* ScHfPt4Ga2 [P-6m2]: DFT-r2SCAN intraband plasma frequency 4.64 eV, rms Fermi velocity ⟨v_F²⟩^(1/2) 5.64 ×10⁵ m/s, λ × ρ0 14.1 ×10⁻¹⁶ Ω m², minimum plasma energy ħω_p 2.85 eV, max. plasma freq. 5.31 eV, ρλ along the most favorable axis 10.8 ×10⁻¹⁶ Ω m²
* monoclinic Ag2Au2Zn [C2/c]: DFT-r2SCAN colour parameter L* 94, CIELAB a* -2, b* (CIELAB color) 10, C*ab 10
* trigonal Li3Pd4Ga2 [P-3m1]: DFT-r2SCAN density of states at the Fermi level 0.25 per eV per atom
* trigonal BaLaAu2Zn2 [P-3m1]: DFT-r2SCAN real relative permittivity (n² − k²) at 633 nm -13, dielectric loss factor ε″ at 633 nm wavelength 10
* GeSbS [C2/m], 121Sb Mössbauer spectrum: r²SCAN+rVV10 isomeric shift of Sb referred to InSb -3.03 mm/s, signed quadrupole coupling constant (QCC) of Sb 8.40 mm/s, zz component of the Sb electric-field-gradient tensor in its principal axis system -19.1 ×10²¹ V/m², Sb-site field-gradient asymmetry parameter 0.36
* breathing pyrochlore CuInCr4Se8: DFT-r2SCAN magnetization M 0.9 μB/atom
* Ti2CuZn [P4/mmm]: DFT-r2SCAN occupation n_3d per Ti atom 3.1, occupied Ti 3d band centre relative to EF -1.66 eV, occupation n_3d per Cu atom 9.6, occupied Cu 3d band centre relative to EF -3.57 eV, occupation n_3d per Zn atom 9.9, occupied Zn 3d band centre relative to EF -7.33 eV
* tetragonal Sc6InAl [P4/mmm]: DFT-r2SCAN enthalpy of formation -0.3 eV per atom